{"formula": "Hg3Zn3Se4Te2", "sg": "Cm", "case": "+1.6% biaxial strain in the (100) plane, other dimensions held", "xc": "PBEsol", "calculated E_gap [eV]": 0.00}
{"formula": "sodium orthotantalate (Na3TaO4)", "sg": "I-42m", "xc": "HSE06", "average electron effective mass [m0]": 0.60}
{"formula": "BaSrLuFeO6", "sg": "F-43m", "xc": "WC", "largest atomic spin magnetic moment [μ_B]": 2.251}
{"formula": "Ba2IrO6", "sg": "Fm-3m", "xc": "WC", "N(E) within ~0.2 eV of E_F [states/eV per atom]": 0.612}
{"formula": "Cu8In3Sn", "sg": "R3m", "xc": "HSE06", "volume [Å³/atom]": 15.2}
{"formula": "C12H6Se6", "sg": "C2/c", "xc": "PBEsol+D3(BJ)", "remark": "doubtful", "hole conductivity effective mass (directional harmonic mean) [m0]": 3.791}
{"formula": "InGa3Al2N6", "sg": "C222", "case": "-1% biaxial strain in the (001) plane", "xc": "SG4", "calculated E_gap [eV]": 1.74}
{"formula": "K2NaYCl6", "sg": "R-3", "case": "-1.5% biaxial strain in the (0001) plane", "xc": "PBEsol", "volume [Å³/atom]": 27.9}
{"formula": "YSc2In2N5", "sg": "R3m", "case": "+2.25% uniaxial strain along [0001], other dimensions held", "xc": "PET-OMAD-S (machine-learned potential)", "strain energy E_s [meV atom⁻¹]": 6.265, "applied uniaxial stress (σ > 0 for tension) [GPa]": 7.181}
{"formula": "In2GaAl2Sb5", "sg": "I-4m2", "xc": "mBEEF", "hole conductivity effective mass (directional harmonic mean) [m0]": 0.097}
{"formula": "LiCdI3", "sg": "C2/m", "xc": "rev-vdW-DF2", "hole conductivity effective mass (directional harmonic mean) [m0]": 0.734}
{"formula": "Ta4FeP", "sg": "P4/mcc", "case": "+2.4% biaxial strain in the (001) plane", "xc": "r2SCAN", "N(E) within ~0.4 eV of E_F [states/eV per atom]": 0.809, "strain energy E_s [meV atom⁻¹]": 23.11, "mean in-plane normal stress in the tension-positive convention [GPa]": 9.357}
{"formula": "Ba2Zn2PSbO", "sg": "Cm", "xc": "r2SCAN", "hole conductivity effective mass (directional harmonic mean) [m0]": 0.279}
{"formula": "lithium niobite (LiNbO2)", "sg": "P6_3/mmc", "case": "+1.5% uniaxial strain along [1-100]", "xc": "LDA (VWN)", "calculated minimum vertical band gap [eV]": 1.493}
{"formula": "Co3Pt5", "sg": "P4/mmm", "xc": "PBEsol+DMFT", "largest paramagnetic-state d-shell local moment at long times [μ_B]": 1.320, "maximum equal-time d-shell moment [μ_B]": 1.810, "quasiparticle mass enhancement factor m*/m_b": 2.564}
{"formula": "Ga4Te2SeS", "sg": "Pm", "case": "-1% uniaxial strain along [010]", "xc": "HSE06+D3", "volume [Å³/atom]": 27.2}
{"formula": "Bi2O3", "sg": "P-421c", "case": "+0.5% biaxial strain in the (001) plane", "xc": "HSE06", "calculated E_gap [eV]": 2.65, "observed": "unstrained Bi2O3 (β, P-421c): band gap 2.58 eV (indirect)"}
{"formula": "Mg2ZrTiNi4Bi4", "sg": "I-4", "xc": "SevenNet-l3i5 (machine-learned potential)", "volume [Å³/atom]": 20.4}
{"formula": "Al2TeS4", "sg": "C2/m", "xc": "GLLB-SC", "hole conductivity effective mass (directional harmonic mean) [m0]": 1.126}
{"formula": "LiAgAuTaTe4", "sg": "P222", "xc": "PET-OMAD-S (machine-learned potential)", "volume [Å³/atom]": 31.8}
{"formula": "Rb2PdHg2Cl8", "sg": "C2/m", "xc": "HSE06", "ΔH_f [eV atom⁻¹]": -1.16}
{"formula": "CrIr2Sn", "sg": "Fm-3m", "xc": "PBEsol", "D_calc [g/cm³]": 15.11, "mean nearest-neighbour distance [angstrom]": 2.706, "a [angstrom]": 6.250, "mean distance between the iridium site and the 8 closest atoms [angstrom]": 2.706}
{"formula": "InGa6As7", "sg": "R3m", "case": "-1.6% biaxial strain in the (0001) plane", "xc": "PBEsol", "volume [Å³/atom]": 22.9}
{"formula": "barium aluminate (BaAl2O4)", "sg": "P6_322", "case": "+2.4% biaxial strain in the (0001) plane, other dimensions held", "xc": "HSE06", "mean nearest-neighbour distance [angstrom]": 1.926, "minimum first-shell coordination distance d_min of Al [angstrom]": 1.744, "maximum first-shell bond length around aluminum [angstrom]": 1.767}